DFT results

r2SCAN meta-GGA run on a-InGaZnO₄ cooled at a rate of 3 × 10¹² K/s, O atom (bonded to 3 Ga; 2.48 Å from the defect) at interstitial H (charge -1; as H on metal; nearest metals Zn at 1.6 Å, Ga at 2.0 Å, Zn at 2.2 Å, Zn at 2.8 Å and Ga at 2.9 Å) (remark: not checked against measurements; a learned potential made the glass; usually not the lowest form at this charge; without the cell's charged background, about 0.2 eV higher per unit of positive charge; with the core hole its sign may differ) finished: initial-state O 1s core-level binding energy shift relative to the O average in the defect-free film = 0.81 eV, initial-state O 1s core-level binding energy shift relative to the same atom in the defect-free structure = -0.19 eV
r2SCAN meta-GGA run on a-In-Ga-O (cation ratio In:Ga = 1:1), O atom (bonded to 1 In and 2 Ga; 3.19 Å from the defect) at interstitial H (charge -1; as H on metal; nearest metals In at 1.8 Å, Ga at 2.1 Å, In at 2.3 Å, Ga at 3.3 Å and In at 3.4 Å) (remark: not checked against measurements; a learned potential made the glass; usually not the lowest form at this charge; without the cell's charged background, about 0.2 eV higher per unit of positive charge; with the core hole its sign may differ) finished: initial-state O 1s core-level binding energy shift relative to the O average in the defect-free film = -0.44 eV, initial-state O 1s core-level binding energy shift relative to the same atom in the defect-free structure = -0.02 eV
r2SCAN meta-GGA run on amorphous In-Ga-Zn-O (In:Ga:Zn = 3:1:2), O atom (bonded to 2 In and 1 Ga; 1.82 Å from the defect) at interstitial H (charge -1; as a hydroxyl; nearest metals In at 2.4 Å, In at 2.5 Å, Ga at 2.6 Å, Zn at 2.7 Å and Zn at 2.8 Å) (remark: not checked against measurements; a learned potential made the glass; metals trap two of the electrons, and in HSE06 such forms are almost never as stable as charge +1; without the cell's charged background, about 0.2 eV higher per unit of positive charge; with the core hole its sign may differ) finished: initial-state O 1s core-level binding energy shift relative to the O average in the defect-free film = 0.09 eV, initial-state O 1s core-level binding energy shift relative to the same atom in the defect-free structure = -0.35 eV
PBEsol on HSE06 geometries run on GeO2 on Ge(110), model's only O atom bonded to one Ge and one H in the amorphous GeO2 in a stack (remark: atoms' shifts narrowly missed their lab check; one small model of the interface) finished: O 1s ΔBE (initial state) vs. the a-GeO₂ interior average = -0.52 eV
r2SCAN meta-GGA run on a-Ga-Zn-O (cation ratio Ga:Zn = 1:5), O atom (bonded to 1 Ga and 2 Zn; 2.84 Å from the defect) at interstitial H (charge -1; as H on metal; nearest metals Ga at 1.6 Å, Zn at 2.0 Å, Zn at 2.8 Å, Zn at 2.9 Å and Zn at 3.1 Å) (remark: not checked against measurements; a learned potential made the glass; usually not the lowest form at this charge; includes a lasting rearrangement of the glass; without the cell's charged background, about 0.2 eV higher per unit of positive charge; with the core hole its sign may differ) finished: initial-state O 1s core-level binding energy shift relative to the O average in the defect-free film = -0.28 eV, initial-state O 1s core-level binding energy shift relative to the same atom in the defect-free structure = -0.31 eV
r2SCAN meta-GGA run on a-Ga-Zn-O (cation ratio Ga:Zn = 1:1), O atom (bonded to 2 Ga and 1 Zn; 3.54 Å from the defect) at an O vacancy (charge +2; the missing O was bonded to 1 Ga and 3 Zn; nearest metals Ga at 2.5 Å, Zn at 2.6 Å, Zn at 2.7 Å, Zn at 2.8 Å and Ga at 3.6 Å) (remark: not checked against measurements; a learned potential made the glass; includes a lasting rearrangement of the glass; without the cell's charged background, about 0.2 eV higher per unit of positive charge; with the core hole its sign may differ) finished: initial-state O 1s core-level binding energy shift relative to the O average in the defect-free film = 0.23 eV, initial-state O 1s core-level binding energy shift relative to the same atom in the defect-free structure = 0.16 eV
r2SCAN meta-GGA run on amorphous In-Ga-Zn oxide (In:Ga:Zn = 2:1:1), O atom (bonded to 4 In; 3.12 Å from the defect) at an O vacancy (charge 0; the missing O was bonded to 2 In and 1 Ga; nearest metals In at 1.6 Å, In at 1.8 Å, In at 2.7 Å, Ga at 2.8 Å and Ga at 3.4 Å) (remark: not checked against measurements; a learned potential made the glass; with the core hole its sign may differ) finished: initial-state O 1s core-level binding energy shift relative to the O average in the defect-free film = 0.05 eV, initial-state O 1s core-level binding energy shift relative to the same atom in the defect-free structure = -0.36 eV
r2SCAN meta-GGA run on amorphous Ga-Zn oxide (Ga:Zn = 1:2), O atom (bonded to 1 Ga and 3 Zn; to 1 Ga and 2 Zn without the defect; 3.02 Å from the defect) at an O vacancy (charge 0; the missing O was bonded to 4 Zn; nearest metals Zn at 1.5 Å, Zn at 1.5 Å, Zn at 1.8 Å, Ga at 2.9 Å and Zn at 3.0 Å) (remark: not checked against measurements; a learned potential made the glass; with the core hole its sign may differ) finished: initial-state O 1s core-level binding energy shift relative to the O average in the defect-free film = 0.42 eV, initial-state O 1s core-level binding energy shift relative to the same atom in the defect-free structure = 0.63 eV
r2SCAN meta-GGA run on In₂O₃ (amorphous), O atom (bonded to 3 In; 3.56 Å from the defect) at an O vacancy (charge +2; the missing O was bonded to 3 In; nearest metals In at 2.2 Å, In at 2.6 Å, In at 2.7 Å, In at 3.4 Å and In at 3.7 Å) (remark: not checked against measurements; a learned potential made the glass; includes a lasting rearrangement of the glass; without the cell's charged background, about 0.2 eV higher per unit of positive charge; with the core hole its sign may differ) finished: initial-state O 1s core-level binding energy shift relative to the O average in the defect-free film = -0.16 eV, initial-state O 1s core-level binding energy shift relative to the same atom in the defect-free structure = 0.12 eV
r2SCAN meta-GGA run on a-In-Ga-O (cation ratio In:Ga = 1:5), O atom (bonded to 1 In and 2 Ga; 3.44 Å from the defect) at an O vacancy holding one H (charge +1; as H on metal; the missing O was bonded to 1 In and 2 Ga; nearest metals Ga at 1.8 Å, In at 2.2 Å, Ga at 2.3 Å, Ga at 3.4 Å and Ga at 3.7 Å) (remark: not checked against measurements; a learned potential made the glass; without the cell's charged background, about 0.2 eV higher per unit of positive charge; with the core hole its sign may differ) finished: initial-state O 1s core-level binding energy shift relative to the O average in the defect-free film = 0.10 eV, initial-state O 1s core-level binding energy shift relative to the same atom in the defect-free structure = 0.07 eV
r2SCAN meta-GGA run on amorphous In-Ga-Zn oxide (In:Ga:Zn = 5:1:6), O atom (bonded to 3 In and 1 Ga; to 2 In, 1 Ga and 1 Zn without the defect; 2.78 Å from the defect) at an O vacancy (charge +2; the missing O was bonded to 2 In and 1 Zn; nearest metals Zn at 2.1 Å, In at 2.4 Å, In at 2.4 Å, Zn at 3.0 Å and In at 3.3 Å) (remark: not checked against measurements; a learned potential made the glass; includes a lasting rearrangement of the glass; without the cell's charged background, about 0.2 eV higher per unit of positive charge; with the core hole its sign may differ) finished: initial-state O 1s core-level binding energy shift relative to the O average in the defect-free film = 0.21 eV, initial-state O 1s core-level binding energy shift relative to the same atom in the defect-free structure = -0.19 eV
r2SCAN meta-GGA run on amorphous In-Ga-Zn-O (In:Ga:Zn = 2:2:1), O atom (bonded to 2 Ga and 2 Zn; to 2 Ga and 1 Zn without the defect; 3.54 Å from the defect) at interstitial H (charge -1; as a hydroxyl; nearest metals In at 2.5 Å, Zn at 2.5 Å, In at 2.9 Å, Zn at 3.0 Å and In at 3.2 Å) (remark: not checked against measurements; a learned potential made the glass; metals trap two of the electrons, and in HSE06 such forms are almost never as stable as charge +1; includes a lasting rearrangement of the glass; without the cell's charged background, about 0.2 eV higher per unit of positive charge; with the core hole its sign may differ) finished: initial-state O 1s core-level binding energy shift relative to the O average in the defect-free film = 0.43 eV, initial-state O 1s core-level binding energy shift relative to the same atom in the defect-free structure = 0.26 eV
r2SCAN meta-GGA run on a-In-Zn-O (cation ratio In:Zn = 2:1), O atom (bonded to 1 In and 3 Zn; 2.84 Å from the defect) at an O vacancy holding two H (charge +2; as one H on metal and a hydroxyl; the missing O was bonded to 2 In and 2 Zn; nearest metals In at 2.0 Å, Zn at 2.1 Å, In at 2.7 Å, Zn at 3.3 Å and Zn at 3.4 Å) (remark: not checked against measurements; a learned potential made the glass; without the cell's charged background, about 0.2 eV higher per unit of positive charge; with the core hole its sign may differ) finished: initial-state O 1s core-level binding energy shift relative to the O average in the defect-free film = -0.30 eV, initial-state O 1s core-level binding energy shift relative to the same atom in the defect-free structure = -0.32 eV
r2SCAN meta-GGA run on amorphous In-Ga-Zn-O (In:Ga:Zn = 4:2:3), O atom (bonded to 3 In and 1 Ga; 3.06 Å from the defect) at an O vacancy (charge 0; the missing O was bonded to 2 In and 1 Ga; nearest metals Ga at 1.6 Å, In at 1.8 Å, In at 1.9 Å, In at 3.1 Å and Ga at 3.3 Å) (remark: not checked against measurements; a learned potential made the glass; with the core hole its sign may differ) finished: initial-state O 1s core-level binding energy shift relative to the O average in the defect-free film = 0.38 eV, initial-state O 1s core-level binding energy shift relative to the same atom in the defect-free structure = -0.04 eV
r2SCAN meta-GGA run on amorphous In-Ga-Zn oxide (In:Ga:Zn = 4:1:1), O atom (bonded to 3 In and 1 Zn; 2.88 Å from the defect) at an O vacancy (charge +2; the missing O was bonded to 2 In and 1 Ga; nearest metals In at 2.1 Å, In at 2.2 Å, Ga at 2.2 Å, In at 3.2 Å and In at 3.9 Å) (remark: not checked against measurements; a learned potential made the glass; without the cell's charged background, about 0.2 eV higher per unit of positive charge; with the core hole its sign may differ) finished: initial-state O 1s core-level binding energy shift relative to the O average in the defect-free film = 0.40 eV, initial-state O 1s core-level binding energy shift relative to the same atom in the defect-free structure = 0.29 eV
r2SCAN meta-GGA run on a-In-Ga-O (cation ratio In:Ga = 2:1), O atom (bonded to 3 In; 3.63 Å from the defect) at interstitial H (charge +1; as a hydroxyl; nearest metals Ga at 2.5 Å, Ga at 2.6 Å, In at 2.7 Å, In at 2.8 Å and In at 2.9 Å) (remark: not checked against measurements; a learned potential made the glass; without the cell's charged background, about 0.2 eV higher per unit of positive charge; with the core hole its sign may differ) finished: initial-state O 1s core-level binding energy shift relative to the O average in the defect-free film = -0.21 eV, initial-state O 1s core-level binding energy shift relative to the same atom in the defect-free structure = 0.05 eV